Computed values

compound; symmetry; case; functional; remark; result
B-doped silica glass with B/Si = 4/15 (simulated as Si30B8O72); -; one He atom, most stable site in a single supercell, center 2.92 Å from the nearest unperturbed host atom, shortest guest–host distance d(He–O) = 2.93 Å, static; r2SCAN+rVV10; the glass is a bond-switching model; "helium partial charge from Bader analysis -0.01 e; greatest distance moved by any atom of the glass 0.02 Å; glass strain energy 0.00 eV"
amorphous In-Zn oxide (In:Zn = 1:2); -; "Zn atom (bonded to 4 O; 2.78 Å from the defect) at an O vacancy (charge +2; the missing O was bonded to 2 In and 2 Zn; nearest metals In at 2.2 Å, Zn at 2.2 Å, In at 2.3 Å, Zn at 2.8 Å and Zn at 3.4 Å)"; r2SCAN; "such values missed their lab check; a learned potential made the glass"; "⁶⁷Zn quadrupolar coupling constant C_Q 25.8 MHz; quadrupolar asymmetry parameter ηQ 0.26"
model 3 of the hollow-site C adatom (Si3≡C•) near the polar-face SiO2/4H-SiC interface; -; 0.5 Å into the amorphous SiO2 from interface 1, the Si face, (0001), of 4H-SiC against SiO2, total charge 0, reaction: C• + H2 → C-H + H; r2SCAN; "one path at one site in one model; the reactants have a lower arrangement; the same calculation in HSE06 missed its lab check"; EIS relative to neutral DB + H2(g) 0.36 eV
amorphous In-Zn oxide (In:Zn = 1:1); -; "O atom (bonded to 2 In and 2 Zn; 2.96 Å from the defect) at an O vacancy with one H 2.0 Å away (charge -1; as H on metal; the missing O was bonded to 3 In and 1 Zn; the metals nearest to the vacant site are Zn at 1.5 Å, In at 2.0 Å, In at 2.3 Å, In at 2.8 Å and In at 3.0 Å)"; LAK on r2SCAN geometries; "such values missed their lab check; a learned potential made the glass; it may ionize in a larger cell; metals trap two of the electrons, and in HSE06 such forms are almost never as stable as charge +1"; C_Q (e²qQ/h) of ¹⁷O 1.37 MHz
theta-Al2O3; C2/m, #12; N-on-O substitution adjacent to a vacancy on the Al sublattice, charge -2, spin 1, on the Al site with 4 O at a mean 1.77 Å and the O site with 3 Al at a mean 1.83 Å, about Cs symmetry, nucleus: O with 4 Al at 1.81 to 2.09 Å, 2.44 Å from the atom with the most spin; DD-PBE0 on HSE06 geometries; -; "isotropic hyperfine parameter a for ¹⁷O -23.9 MHz; anisotropic part b of the ¹⁷O hyperfine interaction (A∥ = a_iso + 2b) -5.91 MHz; eQV_zz/h at the ¹⁷O nucleus -1.35 MHz; spin density integrated over the atom's Voronoi cell 0.068 electrons"
lone Y ad-atom on Cu(100); -; -; r2SCAN+rVV10; this method missed its lab check on metal adatoms; adatom binding energy relative to the free atom (negative = bound) -4.350 eV
Ni; Fm-3m, #225; freestanding [100]-oriented nanowire, 0.73 nm in diameter,, 14-atom repeat unit, axial transport at 300 K; RPBE on rescaled PBEsol geometries; "not checked against measurements; a lower magnetic state may have been missed"; "ballistic conductance G with a rigid -0.2 eV shift of the Fermi level 5.69 G₀; ballistic conductance G with a rigid -0.1 eV shift of the Fermi level 6.59 G₀; ballistic conductance G with a rigid +0.1 eV shift of the Fermi level 6.72 G₀; ballistic conductance G with a rigid +0.2 eV shift of the Fermi level 5.45 G₀"
P-4m2 phase of InAlP2 in which magnesium substitutes for 12.5% of the indium atoms (1.4×10²¹ dopants per cm³); -; long-range-ordered alloy, regularly spaced neutral dopants, constrained to the pristine r2SCAN cell, no SO coupling; HSE06 on r2SCAN geometries; this method missed its lab check; "hole Drude effective mass 0.712 m₀; ħω_p 1.62 eV"
a-InGaZnO (In:Ga:Zn = 1:2:1); -; "O atom (bonded to 2 In, 1 Ga and 1 Zn; 3.41 Å from the defect) at interstitial H (charge -1; as a hydroxyl; nearest metals Zn at 2.2 Å, Ga at 2.2 Å, In at 2.7 Å, Zn at 2.8 Å and Ga at 3.1 Å)"; r2SCAN; "not checked against measurements; a learned potential made the glass; metals trap two of the electrons, and in HSE06 such forms are almost never as stable as charge +1; without the cell's charged background, about 0.2 eV higher per unit of positive charge; with the core hole its sign may differ"; "O 1s XPS binding energy shift (initial-state approximation) referenced to the mean of all O sites in the defect-free film 0.12 eV; O 1s binding energy shift in the initial-state approximation, relative to the same atom without the defect -0.07 eV"
HCOOH on EtCp-precovered Ru(10-15) (1.8 EtCp/nm²); -; periodic surface cell of 1.69 square nanometres; rev-vdW-DF2; "this method missed its lab check on clean surfaces; an adsorbed state may be short-lived; the clean surface's cell may differ in width"; adsorption energy penalty vs. the clean surface (positive = weaker binding) -0.01 eV
polar orthorhombic (Pca21) HfO2 with Al on 3.12% of the cation sites and V on 3.12% of the cation sites; -; stress-free, one quasi-random Hf30AlVO64 cell, uniform polarization reversal with oxygen crossing the cation planes, through Pbcm; r2SCAN+rVV10; "this method missed its lab check; real films switch at far lower fields"; "intrinsic switching field from the maximum slope of the energy path, forward 15.3 MV/cm; intrinsic coercive field from the maximum slope of the switching path, backward 15.9 MV/cm"
wurtzite AlN; P63mc; Ca on Al's site next to Si on Al's site, in its lowest form at each charge; HSE06; not checked against measurements; "ΔE^f (q = 0, hydrostatic, ΔV/V0 = -1.5%) 173 meV; ΔE^f (q = 0, hydrostatic, ΔV/V0 = +1.5%) -169 meV; change in defect formation energy at -2% biaxial strain in the (001) plane for charge state 0 425 meV; change in defect formation energy at +2% biaxial strain in the (001) plane for charge state 0 -451 meV; strain-induced shift in formation energy for the lowest-energy defect orientation, uniaxial stress along [100], -1% strain, q = 0 64 meV; strain-induced shift in formation energy for the lowest-energy defect orientation, uniaxial stress along [100], +1% strain, q = 0 -103 meV"
H at an interstitial site in amorphous In-Si oxide (In:Si = 14:1 at. ratio); -; simulation cell of 152 atoms, sample ID 5; HSE06 (relaxed in HSE06); "a learned potential made the glass; the activation energy is too high, to judge by measurements on In-Ga-Zn oxides"; migration energy for long-range transport measured from the global-minimum site, charge state +1 1.36 eV
pre-reaction complex of the gas-phase protolysis Al(CH3)2Cl + HN(CH3)2 → Al(N(CH3)2)(CH3)Cl + CH4; -; S = 0; ωB97X-D3(BJ); -; "H–C distance (bond formed in the reaction) 3.27 Å; H-C Mayer bond order (bond formed by the reaction) 0.00"
reaction Ni(Me-amd)2* → Ni(Me-amd)* + Me-amd* on Al/Ni-terminated NiAl(110) precovered with 2.4 Me-amd per nm²; -; 1.64 nm² cell, Me-amd: N,N'-dimethylacetamidinate; harmonic transition-state theory on RPBE//rev-vdW-DF2; "an adsorbed state may be short-lived; the barrier may be far too high, as the path may not begin at the reactant's lowest pose; the saddle has no imaginary mode on a rigid slab; may be too fast, as any rise to the separated fragments isn't counted; the reactant is unbound in this method, so this means little"; "200 °C forward rate constant, log10(k/s⁻¹) 13.0; 300 °C forward rate constant, log10(k/s⁻¹) 13.1; 400 °C forward rate constant, log10(k/s⁻¹) 13.1"
amorphous In-Ga-Zn oxide (In:Ga:Zn = 1:1:4); -; O atom (bonded to 1 In, 1 Ga and 1 Zn at 1.84 to 2.20 Å), defect-free, quenched sample 6; HSE06 on r2SCAN geometries; "such values missed their lab check; a learned potential made the glass"; C_Q (e²qQ/h) of ¹⁷O 3.98 MHz
GaAs; -; Ga-on-As antisite adjacent to interstitial H, charge 0, spin 1/2, about Cs symmetry, nucleus: As with 4 Ga at 2.43 to 2.46 Å, 3.87 Å from the atom with the most spin; PBEsol on HSE06 geometries; "the isotropic part lacks core polarization; in a test radical the isotropic part was over 25% off the all-electron value"; "isotropic part of the ⁷⁵As hyperfine interaction 31.6 MHz; ⁷⁵As anisotropic HFCC (A∥ − A_iso)/2 20.4 MHz"
surface reaction SiH2Cl2(a) → SiHCl2(a) + H(a) on the Si termination of TaSi2(10-12) in the presence of 11.8 preadsorbed Si atoms per nm²; -; periodic surface cell of 1.53 square nanometres; RPBE//rev-vdW-DF2; it binds differently on the clean surface; change in transition-state energy from the clean surface, with both energies relative to the gas 1.05 eV
HfZrO4; Pc, #7; La-on-Zr substitution adjacent to a vacancy on the O sublattice, O site, CN = 1 Hf + 2 Zr, ⟨d⟩ = 2.11 Å, M = 0 μB (q = -1) and 1 μB (q = -2); HISS; "one charge is never the lowest (negative U); such values missed their lab check"; "relaxation energy in charge state -1, from the equilibrium geometry of charge state -2 0.94 eV; Huang–Rhys S of the final charge state -1 after a vertical transition at the geometry of charge state -2 24; ħω_eff, charge state q = -1, along the -1/-2 configuration coordinate 32 meV; relaxation energy in charge state -2, from the equilibrium geometry of charge state -1 0.82 eV; Huang–Rhys S of the final charge state -2 after a vertical transition at the geometry of charge state -1 21; ħω_eff, charge state q = -2, along the -1/-2 configuration coordinate 31 meV"
Ta3N5 (amorphous); -; one triplet O2 molecule, site of lowest insertion energy in one supercell, nearest atom of the unperturbed glass 2.27 Å from its center, tightest contact O–Ta 2.28 Å; r2SCAN on r2SCAN+rVV10 geometries; "not checked against measurements; a learned potential made the glass; the search can miss sites where the gas takes an electron or reacts; for the intact gas, which may also react with the glass; the gas is partly an ion, which semilocal DFT favours; some of the gas's spin passes to the glass"; insertion energy (from the gas phase, negative when bound) 1.07 eV
amorphous In-Ga oxide (In:Ga = 2:1); -; O atom (neighbours In at 2.05 Å (which has 4 O), Ga at 2.16 Å (5 O), In at 2.19 Å (5 O), In at 2.53 Å (6 O)), defect-free, quenched sample 6, 1 eV broadening, energy scale calibrated to ZnO's measured peak; r2SCAN with a full core hole; "not checked against measurements; a learned potential made the glass"; "O K-edge XANES peak height (absolute cross section, peak 1 of 3) 1.05 Mb; σ_abs at O K-edge peak 2 of 3 0.77 Mb; σ_peak (O K-edge XAS, peak 3 of 3) 0.59 Mb"
hydroxylated α-cristobalite SiO2(101) (single silanols, 4.9 OH/nm²); -; "band of the bend of OH bonded to Si (mixed with the Si-O stretch of OH bonded to Si; motion of the slab's own bonds; 4 modes per cell) at the reacting site before the step O-H* + MoOCl4 → O-MoOCl3* + HCl, slab model with a cell area of 1.6 nm²"; r2SCAN+rVV10; -; contrib. of named motion to band 61 %
bare TiN(100) surface; -; "surface Ti atom (bonded to 5 N, and to O of the adsorbate; 0.3 Å above the adsorbate-free surface's top heavy atom) beside intact adsorbed MoOCl4, adsorbate coverage of 0.86 per nm²"; PBEsol ΔSCF on r2SCAN+rVV10 geometries; "its lab check passed, but had no case like this; partly dissociated, with a bond stretched by over 18%; may be in another magnetic state"; Ti 2p3/2 binding energy shift relative to the substrate peak 0.34 eV
a-InGaZnO (In:Ga:Zn = 10:1:1); -; "Ga atom (bonded to 5 O; 3.90 Å from the defect) at an O vacancy with one H 2.7 Å away (charge -1; as H on metal; the missing O was bonded to 3 In; the metals nearest to the vacant site are Ga at 1.6 Å, In at 2.1 Å, In at 2.1 Å, In at 2.2 Å and In at 3.9 Å)"; r2SCAN; "such values missed their lab check; a learned potential made the glass; it may ionize in a larger cell; metals trap two of the electrons, and in HSE06 such forms are almost never as stable as charge +1"; "⁷¹Ga quadrupolar coupling constant C_Q -22.8 MHz; quadrupolar asymmetry parameter ηQ 0.71"